Compound & Symmetry & System & Method & Remark & Result \\
\hline
CH2NHCHC_ads on nickel (111) & - & - & rev-vdW-DF2 & - & net Bader charge of the adsorbate -0.38 e; work function shift on adsorption at 1 adsorbate per 0.85 nm² -1.15 eV; highest-frequency harmonic mode of the adsorbate 3463 cm^-1 \\
hydroxylated m-ZrO2(-111) with 4.5 bridging OH/nm² & - & reaction Ru(tmm)(CO)3 → Ru(tmm)(CO)2* + CO (Ru(tmm)(CO)3 = tricarbonyl(trimethylenemethane)ruthenium) at a full inhibitor layer of acetylacetone (enol) (bound by Hacac + OH* → C5H7O2* + H2O; 3.0 per nm²), cell footprint 1.33 nm², gas pressure set to 10 Pa & transition-state theory on ωB97M-V//r2SCAN+rVV10 & not checked against measurements; from a constrained structure, not a true saddle; with estimated vibrations & log10 of the forward rate constant from the adsorbed state (s⁻¹) at 250 °C -26.2 \\
Ag & Fm-3m & - & LAK & not checked against measurements & ρ₀λ product (constant mean free path approximation) 8.51 ×10⁻¹⁶ Ω m² \\
reaction Mo((CH3)3CN)(N(CH3)2)2* → Mo(N(CH3)2)2* + (CH3)3CN* on Mo(321) & - & - & rev-vdW-DF2 & this method puts whole depositions too far uphill & reaction energy for separately adsorbed reactants and products -0.81 eV \\
amorphous Al2O3 with 7.2 OH per nm² & - & surface Al atom (bonded to 5 O, and to Cl of the adsorbate; 2.0 Å below the adsorbate-free surface's top heavy atom) beside intact adsorbed HfCl4, coverage 0.90 per nm² & PBEsol ΔSCF on r2SCAN+rVV10 geometries & its lab check passed, but had no case like this; one small patch, and a learned potential made the glass; the surface is metastable, as it has a lower form; a bond of the surface opens & Al 2p3/2 CLS relative to the substrate component 0.53 eV \\
amorphous Ga-Zn oxide (Ga:Zn = 2:1) & - & O atom (bonded to 3 Ga; 3.45 Å from the defect) at interstitial H (charge -1; as a hydroxyl; nearest metals Ga at 2.4 Å, Zn at 2.4 Å, Ga at 2.7 Å, Ga at 2.9 Å and Ga at 2.9 Å) & HSE06 on r2SCAN geometries & such values missed their lab check; a learned potential made the glass; metals trap two of the electrons, and in HSE06 such forms are almost never as stable as charge +1; includes a lasting rearrangement of the glass & NQCC C_Q for ¹⁷O 5.67 MHz \\
fluorinated cubic bixbyite In2O3(111) (bridging F: 3.4 nm⁻²) & - & etch step *InF2 + *O + HF(g) + HF(g) → *InF2-F + *O-H + HF(g) (HF splitting its H-F bond over InF2 and O, with a second HF as the proton's relay), simulation box with 1.78 nm² in-plane area & rev-vdW-DF2//r2SCAN+rVV10 & not checked against measurements & pre-reaction coadsorption energy of the two molecules (negative values indicate binding) -1.46 eV; ΔE (separated reactants → separated products) -0.85 eV; reaction energy from separated reactants to adsorbed products -1.51 eV; desorption energy of the gas-phase product 0.66 eV \\
Mo3CoB3 & Cmcm & r²SCAN geometry, a < b < c setting & r2SCAN with spin–orbit coupling + Boltzmann transport with a constant relaxation time & the same calculation in r2SCAN missed its lab check on Hall coefficients for a constant mean free path; a component's sign depends on the scattering that is assumed & ordinary Hall coefficient R_0 at 295 K in a weak field parallel to a (negative for electron-like carriers) 5.00 ×10⁻¹⁰ m³/C; normal Hall coefficient at 295 K (low field along b, negative for n-type conduction) -0.619 ×10⁻¹⁰ m³/C; 295 K low-field ordinary Hall coefficient (B along c, electrons negative, holes positive) -5.04 ×10⁻¹⁰ m³/C; direction-averaged ordinary low-field Hall coefficient R_H at 295 K (negative for electrons) -0.221 ×10⁻¹⁰ m³/C \\
gaseous InF3(NH3) & - & - & PBE0-D3(BJ) & - & In-F bond distance, center to ligand 1.947 Å; In-N bond distance, center to ligand 2.264 Å; q_IAO of the central In 1.62 e; q(In) of the central atom from Bader analysis 2.05 e \\
bare RuAl (110) substrate & - & Si atom (bonded to 3 Cl and Si; one of 2 alike) of intact adsorbed Si2Cl6, adsorption density 1.00 nm⁻² & r2SCAN+rVV10 & at best metastable, as a reacted form is lower & shortest Si–Cl bond length 2.04 Å; Si-Cl bond length (max) 2.06 Å; Si–Si bond length 2.37 Å; vertical distance above the highest heavy atom of the adsorbate-free surface 3.5 Å \\
pair of neutral Kr and In atoms in vacuum & - & lowest-lying state found, measured from the free-atom dissociation limit & scalar-relativistic PBE0 & not checked against measurements & two-body interaction energy at 0.3 Å separation 10499.5 eV; two-body interaction energy at 0.35 Å separation 7142.1 eV; two-body interaction energy at 0.4 Å separation 5049.4 eV; two-body interaction energy at 0.45 Å separation 3556.3 eV; two-body interaction energy at 0.5 Å separation 2575.0 eV; two-body interaction energy at 0.6 Å separation 1465.2 eV \\
a-InGaZnO4 (low density, 5.53 g/cc) & - & O atom (bonded to 1 In and 2 Zn; 3.10 Å from the defect) at an O vacancy (charge +2; the missing O was bonded to 1 In, 2 Ga and 1 Zn; nearest metals In at 2.4 Å, Ga at 2.5 Å, Zn at 2.5 Å, Ga at 2.7 Å and Ga at 3.3 Å) & HSE06 on r2SCAN geometries & such values missed their lab check; a learned potential made the glass & NQCC C_Q for ¹⁷O 5.94 MHz \\
SiHN(C(CH3)(NCH(CH3)2))(CH(CH3)2)* → SiN(C(CH3)(NCH(CH3)2))(CH(CH3)2)* + H* on the Co/Si-terminated CoSi2(110) surface & - & - & r2SCAN+rVV10//rev-vdW-DF2 & the same calculation in rev-vdW-DF2 missed its lab check; the saddle has no imaginary mode on a rigid slab; the surface itself rearranges & E_a from the adsorbed reactant 0.83 eV \\
gas-phase reaction BH2Ph → BH + C6H6 & - & - & PBE0-D3(BJ) & not checked against measurements & single-step enthalpy barrier at 298 K 407.3 kJ mol⁻¹; entropy change from reactants to transition state at 298 K and 1 bar, one step 18 J/(mol K) \\
clean Mo(110) compared with amorphous TiO2 with an OH density of 4.1 nm⁻² & - & initial uptake of tetrakis(dimethylamido)molybdenum with no inhibitor, under 10 Pa of precursor & transition-state theory on rev-vdW-DF2//r2SCAN+rVV10 (no better than guessing on published processes) & this method missed its lab check on sticking probabilities; first steps on ideal surfaces, not a film's selectivity; one patch of a glass that a learned potential made; this approach missed its lab check on selectivity; uptake on Mo(110) may be too high; uptake on TiO2 may be too high & log10(R_Mo(110)/R_TiO2) for uptake at 150 °C 0.0; log10(R_Mo(110)/R_TiO2) for uptake at 250 °C 0.0; log10(R_Mo(110)/R_TiO2) for uptake at 350 °C 0.0 \\
gaseous CH2tBu⁻ & - & singlet, anion of: neopentyl radical & ωB97X-D3(BJ) & - & total Hirshfeld charge of the CH2 moiety -0.61 e; Hirshfeld atomic charge of the C with no bonds to H -0.11 e; least positive CH3 fragment charge (Hirshfeld) -0.11 e; highest q_Hirshfeld among the CH3 groups -0.09 e \\
gallium nitride & P63mc & interstitial Mg atom at a perfect basal ⟨a⟩ screw dislocation, Burgers vector 1/3⟨11-20⟩, line along ⟨11-20⟩, core structure: shuffle set, in the middle of a six-membered ring, one defect per 12.7 Å of line & DFT-r2SCAN & this method missed its lab check in Si & dislocation binding energy for a Fermi level 0.16 eV above the valence band maximum, positive if attractive 1.37 eV; dislocation binding energy for a Fermi level 2.15 eV above the valence band maximum, positive if attractive 3.72 eV \\
one K atom on free-standing monolayer 1H-MoTe2 with two Te vacancies, one in each face and as close as they can be & - & where it lands & r2SCAN+rVV10 & this method missed its lab check & atom–sheet distance, measured from the sheet's mid-plane 3.42 Å \\
nickel disilicide & Fm-3m & Ta incorporated on the Ni sublattice (Ta_Ni) & RPBE & not checked against measurements & elastic dipole P, with P_ij = P δ_ij (positive for expansion of the host) 12.7 eV \\
amorphous In-Ga mixed oxide with a molar In-to-Ga ratio of 3:1 & - & In atom (bonded to 5 O; 3.77 Å from the defect) at an O vacancy (charge 0; the missing O was bonded to 3 In; nearest metals In at 1.7 Å, In at 2.0 Å, In at 2.1 Å, In at 3.7 Å and In at 3.7 Å) & DFT-r2SCAN & such values missed their lab check, which had only other elements; a learned potential made the glass; the structure isn't a minimum in HSE06; it may ionize in a larger cell & ¹¹⁵In NQCC (C_Q) 138 MHz; EFG asymmetry parameter η 0.62 \\
platinum & Fm-3m & densely packed, square-faceted A step on the (111) facet, no reconstruction, monolayer-high, from the (557) vicinal surface with 13.6 Å wide terraces & LDA on rescaled PBEsol geometries & the same calculation in r2SCAN+rVV10 missed its lab check & step formation energy E_step per unit cell along the step 390 meV; E_step per unit length 141.5 meV/Å \\
the gas-phase reaction BCl2(dmp) → BCl2 + dmp & - & dmp: 3-dimethylaminopropyl & a collision-limit estimate on ωB97M(2)//PBE0-D3(BJ) & not checked against measurements & log10(k∞,max/s⁻¹) at 200 °C -38.0; log10(k∞,max/s⁻¹) at 300 °C -27.6; log10(k∞,max/s⁻¹) at 400 °C -20.3 \\
reaction Ru(CH2CHCHCH2)(PhEt)* → Ru(CH2CHCHCH2)* + PhEt* on Ru(0001) & - & PhEt: ethylbenzene & r2SCAN+rVV10//rev-vdW-DF2 & the same calculation in rev-vdW-DF2 missed its lab check & E_a from the adsorbed reactant 0.10 eV; apparent activation energy relative to the gas-phase reactant -3.81 eV \\
Mo adatom on bare WC(0001), W-terminated & - & - & transition-state theory on r2SCAN+rVV10 & this method missed its lab check on barriers & site-to-site jump frequency per path along the easiest direction at 25 °C 280000 s⁻¹; site-to-site jump frequency per path along the easiest direction at 100 °C 6.9e+06 s⁻¹; site-to-site jump frequency per path along the easiest direction at 250 °C 2.7e+08 s⁻¹; site-to-site jump frequency per path along the easiest direction at 400 °C 2e+09 s⁻¹ \\